Computed values

MgCd2Zn2Se5 [R3m], on the lattice of MgCd2Zn2S5
functional: r²SCAN0
computed bandgap energy: 3.34 eV

B2CSe [I-42d]
functional: GW (G0W0@HSE06)
computed bandgap energy: 1.87 eV

reidite (ZrSiO4) [I41/a]
functional: hybrid DFT (HSE06)
computed bandgap energy: 5.98 eV
measured: ZrSiO4 (phase not stated): band gap = 6.5 eV (approximate)

zinc-blende GaN [F-43m]
functional: WC
computed bandgap energy: 1.66 eV
measured: band gap = 3.3 eV (zincblende, 0 K)

Ga3AlN2As2 [Cm]
functional: SCAN+rVV10
computed bandgap energy: 0.00 eV

Pd5SiAs [P4/mmm]
functional: DFT (r2SCAN)
computed bandgap energy: 0.00 eV

LaPdCuGa [R3m]
functional: hybrid DFT (HSE06)
computed bandgap energy: 0.00 eV

epsilon-Mn4N, at 6 GPa
functional: mBEEF
computed bandgap energy: 0.00 eV

Hf4S5Se3 [Pm]
functional: hybrid DFT (HSE06)
computed bandgap energy: 1.45 eV

ZnAu2Sn [Fm-3m], on the lattice of MgAu2Sn
functional: HISS+SOC
computed bandgap energy: 0.00 eV

Mg2AgInSe4 [I-42m], at 4 GPa
functional: r²SCAN0
computed bandgap energy: 3.33 eV

RbClF [I4/mmm], on the lattice of KClF
functional: hybrid DFT (HSE06)
computed bandgap energy: 4.79 eV

RbKBr2 [Fm-3m]
functional: DD-RSH-CAM
computed bandgap energy: 7.05 eV

Ru2GeSn [P4/mmm]
functional: hybrid DFT (HSE06)
computed bandgap energy: 0.00 eV

Ba4CaTe5 [I4/mmm], +2.4% biaxial strain in the (110) plane
functional: TASK
computed bandgap energy: 2.96 eV

YAl3N4 [R3m]
functional: hybrid DFT (HSE06)
computed bandgap energy: 3.74 eV